Computed values

HSE06 on r²SCAN+rVV10 geometries predicts that polar orthorhombic (Pca2_1) Hf0.5Zr0.5O2, Y on 12.5% of cation sites, Ti on 6.25% of cation sites, compensating O vacancies on 3.12% of O sites (unstressed, one Hf13Zr13Y4Ti2O62 SQS, +P to −P along the lowest unconstrained path located, 32 f.u. switched) (remark: not checked against measurements) has an energy barrier for polarization reversal of 54.4 meV per formula unit.
DFT-LDA gives wurtzite Ga0.75Sc0.25N with compensating vacancies on 4.17% of the cation sites and compensating vacancies on 4.17% of the N sites (stress-free, one quasi-random Ga34Sc12N46 cell, uniform polarization reversal through the layered hexagonal structure) (remark: not checked against measurements; includes an atom's hop to another site) an energy barrier for polarization reversal of 259.9 meV per formula unit and an energy of the switched state relative to the initial state, with the dopant sites unchanged of 5.8 meV per formula unit.
DFT-LDA predicts that Pca2₁ ZrO2 with 6.25% Sr on cation sites, compensated by vacancies on 3.12% of O sites (0 GPa, one Zr30Sr2O62 quasirandom supercell, spatially uniform +P to −P switching, cross-plane oxygen motion through Pbcm) (remark: not checked against measurements) has an energy barrier for polarization reversal of 119.7 meV per formula unit, an energy of the switched state relative to the initial state, with the dopant sites unchanged of 0.0 meV per formula unit and a ferroelectric polarization P_s along c, half of the total reversal 2P_s of 62.7 μC/cm².
GGA-PBEsol gives polar orthorhombic (Pca21) ZrO2 with Al on 6.25% of the cation sites and Ta on 6.25% of the cation sites (stress-free, one quasi-random Zr28Al2Ta2O64 cell, uniform polarization reversal with oxygen crossing the cation planes, through Pbcm) (remark: not checked against measurements) an energy barrier for polarization reversal of 128.2 meV per formula unit, an energy of the switched state relative to the initial state, with the dopant sites unchanged of 2.5 meV per formula unit and a ferroelectric polarization P_s along c, half of the total reversal 2P_s of 73.6 μC/cm².
DFT-LDA gives Pca2₁ Hf0.5Zr0.5O2 with 3.12% Ca on cation sites, compensated by vacancies on 1.56% of O sites (-1% biaxially strained (111) film, disorder represented by a single Zr16Hf15CaO63 SQS, concerted polarization flip, polar and spacer layers exchanging roles) (remark: not checked against measurements) an energy barrier for polarization reversal of 51.0 meV per formula unit, an energy of the switched state relative to the initial state, with the dopant sites unchanged of 24.2 meV per formula unit and a ferroelectric polarization P_s along c, half of the total reversal 2P_s of 53.4 μC/cm².
DFT-LDA predicts that wurtzite AlN alloyed with Sc at 33.3% of cation sites, where Sc-containing and Sc-free basal cation planes alternate (free of stress, Al32Sc16N48 per cell, coherent 180° polarization switching through the hexagonal layered form) (remark: not checked against measurements) has an energy barrier for polarization reversal of 66.4 meV per formula unit and an energy of the switched state relative to the initial state, with the dopant sites unchanged of 0.0 meV per formula unit.
r²SCAN+rVV10 predicts that wurtzite AlN with Ca on 12.5% of the cation sites and Si on 12.5% of the cation sites (stress-free, one quasi-random Al36Ca6Si6N48 cell, lowest unconstrained path found for polarization reversal in 48 formula units) (remark: not checked against measurements) has an energy barrier for polarization reversal of 68.7 meV per formula unit.
r2SCAN meta-GGA predicts that Pca2_1 HfO2:Y with 6.25% Y on the cation sublattice and 1.56% compensating plus 1.56% uncompensated V_O on the O sublattice (0 GPa, one Hf30Y2O62 quasirandom supercell, spatially uniform +P to −P switching, cross-plane oxygen motion through Pbcm) (remark: not checked against measurements) has an energy barrier for polarization reversal of 176.6 meV per formula unit, an energy of the switched state relative to the initial state, with the dopant sites unchanged of 12.2 meV per formula unit and a ferroelectric polarization P_s along c, half of the total reversal 2P_s of 68.5 μC/cm².